Computed values

Within optB88-vdW//rev-vdW-DF2, Cl-precovered Rh(111) (7.0 Cl per nm²) with adsorbed BH2 (in-plane cell area 1.01 nm²) (remark: the same calculation in rev-vdW-DF2 missed its lab check on clean surfaces) is found to have a formation energy (against BH3(g) and H2(g)) of -1.37 eV and a change in adsorption energy from the clean surface (positive if weaker) of 0.75 eV.
CH3C(ads) on RuAl(100) with Al termination was studied in r²SCAN+rVV10//rev-vdW-DF2 (remark: the same calculation in rev-vdW-DF2 missed its lab check), where its formation energy (against CH4(g) and H2(g)) equals 3.10 eV.
Within r²SCAN, a peroxide defect (q = +2) formed by hole self-trapping in amorphous Ga-Zn oxide with Ga:Zn = 1:2 (location: within a few Å of O (VBM site), original bonds: Zn 1.86 Å, Zn 1.87 Å, Zn 1.87 Å, Fermi level: CBM, reference: defect-free film) (remark: a learned potential made the glass; not checked against measurements, and a related check on crystals missed; one site in one model; the holes would rather be in the valence band) is found to have a formation energy (charge +2) of 4.31 eV.
Within optB88-vdW//rev-vdW-DF2, CH3CH2CH(ads) on TaSi2(10-12) with Si termination (remark: the same calculation in rev-vdW-DF2 missed its lab check) is found to have a formation energy (against CH4(g) and H2(g)) of 1.70 eV.
Within HSE06 (relaxed in HSE06), nitrogen substituting for oxygen in amorphous indium gallium oxide with In:Ga = 1:5 (relative to half a molecule each of N2 and O2, electron chemical potential at the CBM, O site originally bonded to Ga at 1.85, 1.90 and 1.91 Å) (remark: a learned potential made the glass; not checked against measurements, and a related check on crystals missed; one site in one model) is found to have a formation energy (charge +1) of 5.81 eV, a formation energy (charge 0) of 4.42 eV and a formation energy (charge -1) of 2.49 eV.
Within optB88-vdW//rev-vdW-DF2, Al(N(CH3)2)3Br adsorbed on Al-terminated γ-TiAl(110) (remark: the same calculation in rev-vdW-DF2 missed its lab check) is found to have a formation energy (against Al(s), HBr(g), CH4(g), NH3(g) and H2(g)) of 0.29 eV.
Within rev-vdW-DF2, SiH2N(C(CH3)(NCH3))(CH3) adsorbed on Ru(10-11) (remark: this method missed its lab check; some starts fell apart, so it may be short-lived) is found to have a formation energy (against CH4(g), NH3(g), SiH4(g) and H2(g)) of 0.35 eV.
Within r²SCAN+rVV10//rev-vdW-DF2, AlH(Me-amd) adsorbed on Al/Ir-terminated IrAl(110) (Me-amd: N,N'-dimethylacetamidinate) (remark: the same calculation in rev-vdW-DF2 missed its lab check; a bond is so stretched that an adsorbate may be little more than its pieces) is found to have a formation energy (against Al(s), CH4(g), NH3(g) and H2(g)) of 0.84 eV.
Within rev-vdW-DF2, CH2OH(ads) on Al3Ti(110) with Al termination (remark: this method missed its lab check) is found to have a formation energy (against CH4(g), H2O(g) and H2(g)) of 0.98 eV.
a-InGaZnO (In:Ga:Zn = 1:1:2) with one O atom replaced by N (at an O site originally bonded to In at 2.04 Å, Zn at 2.07 Å, Zn at 2.10 Å, In at 2.17 Å, Fermi level at the conduction band minimum, against ½N2 and ½O2) was studied in HISS (remark: a learned potential made the glass; not checked against measurements, and a related check on crystals missed; one site in one model), where its formation energy (charge +1) equals 5.99 eV and its formation energy (charge -1) equals 3.32 eV.
Within HSE06, a peroxide defect (q = +2) formed by hole self-trapping in amorphous In-Ga oxide with In:Ga = 1:2 (location: within a few Å of O (VBM site), original bonds: Ga 1.84 Å, Ga 1.88 Å, Ga 1.96 Å, Fermi level: CBM, reference: defect-free film) (remark: a learned potential made the glass; not checked against measurements, and a related check on crystals missed; one site in one model) is found to have a formation energy (charge +2) of 3.95 eV.
the nitrogen-on-oxygen substitutional defect in InGaZnO4 (amorphous, 3 K/ps cooling) (fourfold-coordinated O site, originally 1.85 Å from Ga, 1.97 and 2.14 Å from two Zn, 2.21 Å from In, Fermi level at the bottom of the conduction band, ½N2 and ½O2 as references) was studied in HSE06 (relaxed in HSE06) (remark: a learned potential made the glass; not checked against measurements, and a related check on crystals missed; one site in one model), where its formation energy (charge 0) equals 4.67 eV and its formation energy (charge -1) equals 3.67 eV.